Simulation summary

Within DFT-r2SCAN, lonsdaleite (C) in P63/mmc (remark: without LO-TO splitting) is found to have a highest phonon wavenumber at q = 0 (without LO–TO splitting) of 1330 cm^-1. Experiment gives C (diamond, Fd-3m) a highest zone-centre phonon of 1332 cm⁻¹ (single crystal, T2g, Raman).
WMoCSi in P3m1 was studied in MACE-MPA-0 (machine-learned potential), where its heat of formation equals -0.06 eV/atom.
Within revTPSS, ordered AlP0.2As0.8 in R3m (-0.5% biaxial strain in the (0001) plane) is found to have a V/N of 22.3 Å3/atom.
Within rSCAN, an atomically thin sheet of WPCl (+4% biaxial strain in its plane) (remark: doubtful) is found to have an EA of 5.68 eV.